Simulation summary

LAK on r2SCAN geometries gives an H atom (of a hydroxyl; nearest O at 0.977 and 2.00 Å; its O has In at 2.18 Å (which has 5 O), In at 2.28 Å (6 O), In at 2.38 Å (5 O)) at interstitial H (charge +1; as a hydroxyl; nearest metals In at 2.6 Å, Ga at 2.6 Å, In at 2.7 Å, Ga at 2.8 Å and In at 2.8 Å) in a-InGaZnO (In:Ga:Zn = 2:1:1) (remark: such values missed their lab check, which had only other elements; a learned potential made the glass) a C_Q (e²qQ/h) of ²H of 0.261 MHz and an EFG asymmetry parameter η of 0.05. CCSD(T)//ωB97X-D3(BJ) predicts that the gas-phase dissociative electron attachment e⁻ + NbF2Cl2 → NbFCl2 + F⁻ (remark: not checked against measurements) has a reaction threshold energy from thermochemistry at 0 K of 2.21 eV. HSE06 on r2SCAN geometries gives an O atom (bonded to 1 In and 3 Ga; to 1 In and 2 Ga without the defect; 3.19 Å from the defect) at interstitial H (charge +1; as a hydroxyl; nearest metals Zn at 2.2 Å, Zn at 2.4 Å, In at 2.5 Å, Ga at 2.7 Å and Ga at 2.8 Å) in amorphous InGaZnO4 (remark: such values missed their lab check; a learned potential made the glass; the sign means little, as η is near 1) a C_Q(¹⁷O) of 2.82 MHz. PBEsol on rescaled r2SCAN geometries gives cleavage through a sheet of interstitial N in the (111) plane of Rh (Fm-3m) (4.0 N per nm² or 1 per 4 primitive cells of the plane, neutral cell, cut between atomic planes 2.19 Å apart) (remark: not checked against measurements; may be of another magnetic state) a change in work of separation per N solute atom vs. the undoped crystal, without surface relaxation of -1.82 eV, an ideal cleavage strength (rigid separation, estimated at the opening where the r2SCAN stress peaks) of 32.5 GPa and a relative change in cohesive strength vs. the pure crystal (estimated at the r2SCAN peak-stress separation) of -14.1 %. transition-state theory on rev-vdW-DF2//r2SCAN+rVV10 gives the reaction O-H* + HfCp(NMe2)3 → O-Hf(C5H5)(NMe2)2* + HNMe2 (HfCp(NMe2)3 = (cyclopentadienyl)tris(dimethylamido)hafnium) at a full inhibitor layer of aniline (bound by aniline + OH* → C6H6N* + H2O; 4.2 per nm²) on a-HfO2 with a surface OH coverage of 6.7 per nm² (1.19 nm² surface unit cell, gas-phase pressure of 10 Pa) (remark: not checked against measurements; a spectator ligand has slipped on or left its metal; a surface atom is drawn up, over an unknown barrier; an unconfirmed saddle; one patch of a glass that a learned potential made; with estimated vibrations) a decadic logarithm of the reverse reaction rate constant, k in s⁻¹, at 250 °C of 9.0. HSE06 hybrid DFT gives the Si_N–O_N center in β-silicon nitride (most stable geometry for each charge state) (remark: the supercell may bias an open shell's anisotropy; not checked against measurements) a shift of the defect formation energy on -1.5% hydrostatic volume change, q = -1, Fermi level pinned at the valence band maximum of 392 meV, a shift of the defect formation energy on +1.5% hydrostatic volume change, q = -1, Fermi level pinned at the valence band maximum of -403 meV, a change in defect formation energy at -2% biaxial strain in the (001) plane for charge state -1, with the Fermi level at the VBM of 297 meV, a change in defect formation energy at -1% strain under uniaxial stress along [100] for charge state -1, most favorable orientation, Fermi level at the VBM of -35 meV and a change in defect formation energy at +1% strain under uniaxial stress along [100] for charge state -1, most favorable orientation, Fermi level at the VBM of -115 meV. r2SCAN + Boltzmann transport with a constant mean free path gives SrPd3O4 (Pm-3n, cubic) (r2SCAN lattice parameters and atomic positions) (remark: this method missed its lab check; it has a gap, or nearly one, in some functional, so may be no metal; the bands' parts of the mean Hall coefficient nearly cancel, so unequal scattering could change even its sign) an apparent carrier concentration from the magnitude of the mean Hall coefficient at 295 K of 2.59 ×10²² cm⁻³ and a μH/λ at 295 K (mean free path λ in nm) of 0.218 cm2/V·s. DFT-LDA predicts that monoclinic (P21/c) ZrO2 with La on 12.5% of the cation sites and compensating vacancies on 3.12% of the O sites, with the dopants clustered on neighbouring sites (no applied stress or strain, modeled with a Zr28La4O62 cell) (remark: not checked against measurements; a more distorted form of the stress-free monoclinic phase is lower) has a shortest lattice parameter of the pseudocubic cell of 5.153 Å, an intermediate-length cell edge in the pseudocubic setting of 5.205 Å and a maximum pseudocubic lattice parameter of 5.318 Å. r2SCAN with a full core hole predicts that an O atom (neighbours Zn at 2.03 Å (which has 4 O), In at 2.09 Å (5 O), In at 2.19 Å (6 O), In at 2.27 Å (6 O)) in amorphous In-Zn oxide (In:Zn = 1:1) (defect-free, quenched sample 1, 1 eV broadening, energy scale calibrated to ZnO's measured peak) (remark: not checked against measurements; a learned potential made the glass) has an O K-edge XAS peak cross-section (1st of 3 peaks) of 1.02 Mb, a σ_peak (O K-edge, 2nd of 3 peaks) of 0.68 Mb and an O K-edge XAS peak height (absolute cross section, 3rd of 3 peaks) of 0.79 Mb. TASK on r2SCAN geometries gives 4H-SiC (P63mc) with As on 1.56% of the C sites (7.6×10²⁰ cm⁻³) (periodic array of neutral dopants, site beside 4 Si (hexagonal), at the undoped r2SCAN lattice, site symmetry 3m, no spin-orbit coupling) (remark: not checked against measurements) a calculated host bandgap before doping of 2.955 eV. PBE0-D3(BJ)//ωB97X-D3(BJ) predicts that the ZrF(OH)⁺ + OH + 2e⁻ channel in electron ionization of gas-phase ZrF(OH)2 (remark: not checked against measurements) has a reaction threshold energy from thermochemistry at 0 K of 12.24 eV. r2SCAN + Landauer transport gives the bcc Mo(110) / 3 atomic planes of N-terminated rock-salt TiN(111) / bcc Mo(110) junction (listed from the bottom up, matched at 10:9:10 surface cells, strained by up to 0.9%, close-packed rows parallel) (remark: this method missed its lab check on sharp joins of pure metals; an idealized interface) a specific resistance (resistance × area) of 2.34 fΩ m², a mean electron reflection probability of 72.8 % and a Landauer conductance per unit cross-sectional area of 0.3106 ×10¹⁵ S/m². RPBE//rev-vdW-DF2 gives CNH2 on Mo(111) (remark: the same calculation in rev-vdW-DF2 missed its lab check) a formation energy referenced to gas-phase CH4, NH3 and H2 of 1.35 eV. r2SCAN meta-GGA gives Sn-substituted HfO2 with the tetragonal P42/nmc structure and an Sn cation fraction of 3.12% (σ = 0, single SQS configuration, Hf31SnO64) (remark: the same calculation in r2SCAN+rVV10 missed its lab check; functionals disagree widely; the atoms moved further after the cell was relaxed, which leaves some stress) a direction-averaged clamped-strain static permittivity of 140.9, a lowest principal static dielectric constant at constant strain of 16.8, a middle eigenvalue of the static dielectric tensor at fixed strain of 173.7 and a largest principal low-frequency dielectric constant, clamped (fixed strain) of 232.2. ωB97M-V//PBE0-D3(BJ) gives the gas-phase reaction LaCl3 + H2O → LaCl2(OH) + HCl (remark: not checked against measurements) a reaction enthalpy at 298 K of 38.7 kJ/mol, a ΔrG (298 K, 1 bar) of 36 kJ/mol, a ΔrG (500 K, 1 bar) of 34 kJ/mol and a ΔrG (700 K, 1 bar) of 31 kJ/mol. scalar-relativistic Hartree-Fock predicts that an isolated neutral Se–Sr atom pair (lowest electronic state found, head-on collision, vs. center-of-mass energy) (remark: not checked against measurements) has a closest-approach distance at 1 eV of 2.132 Å, a closest-approach distance at 3 eV of 2.010 Å, a closest-approach distance at 10 eV of 1.773 Å, a closest-approach distance at 30 eV of 1.472 Å, a closest-approach distance at 100 eV of 1.144 Å and a closest-approach distance at 300 eV of 0.864 Å. r2SCAN meta-GGA predicts that V_N near the Al0.25Ga0.75N/GaN(0001) interface, with the Al0.25Ga0.75N pseudomorphic (Al0.25Ga0.75N side of interface 1, which is the Ga-polar (0001) face of GaN, 6.0 Å in, 1 Al + 3 Ga nearest neighbours) (remark: one site in one model; shallow levels aren't counted) has a stable charge state at the VBM of GaN of 3 e and a q(EF = E_CBM), GaN of 1 e. r2SCAN-D4/SMD//B3LYP-D4 predicts that the aqueous cleavage of the Si-O bond of Si(OH)F2-OH by F⁻ (3 further explicit waters, etchant at 1 mol/L, associative path) (remark: this method missed its lab check) has a relative Gibbs energy of the pre-reactive complex (25 °C, separated reactants as zero) of -5.2 kJ/mol, a Gibbs free energy of the first transition state (Si-F bond formation) relative to the separated reactants at 25 °C of 10.7 kJ/mol, a ΔG for forming the first intermediate, an adduct, from the separate reactants at 25 °C of -15.3 kJ/mol, a Gibbs energy of the Si–O bond-forming transition state (TS2) at 25 °C measured from the reactants at infinite separation of 22.6 kJ/mol, a G(INT2, adduct) − G(separated reactants) at 25 °C of 19.7 kJ/mol and a ΔG(TS3, 2 H transfers) vs. separated reactants at 25 °C of 37.1 kJ/mol. PBEsol on r2SCAN geometries gives interstitially incorporated Cu in amorphous Ga2O3 (charge q = +2, EF − E_VBM = Eg/2, mean of the per-cell minimum-energy sites) (remark: not checked against measurements; a learned potential made the glass; the glass settled further in some cells) an E_sol vs. bulk Cu of -0.53 eV and a solution energy (atomic Cu reference) of -4.60 eV. DFT-LDA predicts that a SrTiO3/BaTiO3 superlattice (perovskite structure, (110) orientation) (period of 2 + 2 cation planes, relaxed to zero stress) (remark: not checked against measurements) has a total energy minus the combined energy of 0.5 SrTiO3 and 0.5 BaTiO3, each in the perovskite structure of 19.5 meV per formula unit. r2SCAN+rVV10 predicts that a Br atom (bonded to Si of the surface) of reacted HfBr4 (split into Br3ClHf (with Cl from the slab, with no bond to the surface) and Br (on Si)) on dimerized Si(100) (2×1) with a monolayer of Cl, one on each dimer atom (at a coverage of 0.85/nm²) (remark: other products may be lower) has a Br–Si bond length to the surface of 2.22 Å and a z coordinate relative to the highest non-hydrogen atom of the slab without adsorbate of 0.2 Å. LAK on r2SCAN geometries predicts that an O atom (bonded to 1 In, 1 Ga and 2 Zn; 3.65 Å from the defect) at an O vacancy (charge +2; the missing O was bonded to 1 In and 3 Zn; nearest metals Zn at 2.4 Å, Zn at 2.4 Å, Zn at 2.4 Å, In at 2.6 Å and Zn at 3.1 Å) in a-InGaZnO (In:Ga:Zn = 1:1:4) (remark: such values missed their lab check; a learned potential made the glass; includes a lasting rearrangement of the glass) has a C_Q(¹⁷O) of -1.11 MHz. LAK predicts that Ba3Pt4Al4 (Cmcm, orthorhombic) (structure optimized with r2SCAN, axes chosen so that c > a > b) has an average carrier speed at the Fermi level of 4.04 ×10⁵ m/s. DFT (PBEsol) predicts that PbTiO3 perovskite ((001)-oriented film under -2% biaxial strain, space group P4mm, pseudocubic axes with a ≤ b, single domain, 0 K, constant strain) (remark: the same calculation in r2SCAN+rVV10 missed its lab check; the cell is polar, so this may be a frozen ferroelectric's response; r2SCAN+rVV10 missed a lab check of how strain shifts anatase's soft mode) has a change in out-of-plane polarization from 0 to 1 MV/cm, for the softer sign of the field of 2.46 μC cm⁻² and a stored energy density at an out-of-plane field of 1 MV/cm in the softer direction of 1.24 J/cm³. rev-vdW-DF2 predicts that NO adsorbed on Ru(0001) precovered with 1.9 (EtCp) per nm² (1.59 nm² cell) has a total net Bader charge summed over the adsorbate atoms of -0.78 e, a change in work function due to adsorption of 0.25 eV and a highest-frequency harmonic mode of the adsorbate of 1317 cm⁻¹. r2SCAN+rVV10 predicts that the (-111) face of ZrO2 in the monoclinic P21/c phase (with water at a chemical potential of -1.5 eV from a free molecule's energy at 0 K, lowest termination found) (remark: this method missed its lab check) has a surface energy of 1.34 J/m². ωB97X-D3(BJ) predicts that Al(CH3)2Cl + HI → Al(CH3)ClI + CH4 (gas-phase protonolysis) has a first reactant's reacting Al–C bond length of 1.94 Å, a Mayer bond order of the reacting Al-C bond in the first reactant of 1.10, a q(Al) (Hirshfeld, reactant 1) of 0.58 e, a separation between the H and I atoms of the second reactant's reacting bond of 1.61 Å and a Mayer bond order of the reacting H-I bond in the second reactant of 0.99. HSE06-D3(BJ)//r2SCAN+rVV10 with a ωB97M-V cluster correction predicts that the etch step (*O)3Si(CH3) + HF(g) + NH3(g) → (*O)2SiF(CH3) + *OH + NH3(g) (HF breaking the Si-O back bond, with NH3 as the proton's relay) on a-SiO2 with 4.1 Si-CH3 groups/nm² (initial d(Si-O) = 1.62, 1.64, 1.67 Å and d(Si-C) = 1.85 Å at the reacting Si, 1.62 Å bond broken, cell area 1.45 nm²) (remark: r2SCAN+rVV10 missed its lab check on barriers; may include the release of crowding strain; one patch of a glass that a learned potential made; one site of one small amorphous model) has an activation barrier relative to the adsorbed reactants of 0.63 eV, a saddle-point energy relative to the separated-reactant asymptote of -0.39 eV and a reverse activation energy relative to the adsorbed products of 0.20 eV. DFT (PBEsol) gives ZrIrSn (P-62c, hexagonal) (r2SCAN lattice parameters and atomic positions) a resistivity–mean free path product for transport along a, constant-λ approximation of 84.1 ×10⁻¹⁶ Ω m², a resistivity–mean free path product for transport along c, constant-λ approximation of 17.1 ×10⁻¹⁶ Ω m² and a ρ×λ figure of merit (constant mean free path, from the isotropic average of the conductivity tensor) of 36.4 ×10⁻¹⁶ Ω m². scalar-relativistic r2SCAN gives an isolated neutral B–Hg atom pair (lowest electronic state found, unrestricted calculation) a number of spin-up minus spin-down electrons with the atoms 1.1 Å apart of 1, a number of spin-up minus spin-down electrons with the atoms 1.2 Å apart of 1, a number of spin-up minus spin-down electrons with the atoms 1.3 Å apart of 1, a number of spin-up minus spin-down electrons with the atoms 1.4 Å apart of 1, a number of spin-up minus spin-down electrons with the atoms 1.5 Å apart of 1 and a number of spin-up minus spin-down electrons with the atoms 1.6 Å apart of 1. RPBE//r2SCAN+rVV10 predicts that the reaction SiH3CH3(g) → SiH2CH3* + H* (dissociative adsorption; SiH2CH3 goes to the C atom and H to the Si atom) at an atom of a step's edge and the lower terrace's nearest (bare Si and bare C) on stepped 4H-SiC(000-1) surface with bilayer steps, H-terminated except at the reaction site (surface supercell of 2.62 nm²) (remark: not checked against measurements) has an adsorption energy before reaction (negative if bound) of 0.06 eV, an energy change on going from the separated reactants to the product of -1.53 eV and an energy change from the separated reactants to the product, at the best site located of -2.62 eV. scalar-relativistic r2SCAN gives an isolated neutral Li–Hf atom pair (lowest electronic state found, classical scattering, repulsive part of the potential, vs. center-of-mass energy) (remark: not checked against measurements) a σm at 100 eV of 2.13 Å², a σm at 300 eV of 1.12 Å², a σm at 1000 eV of 0.506 Å² and a σm at 3000 eV of 0.215 Å².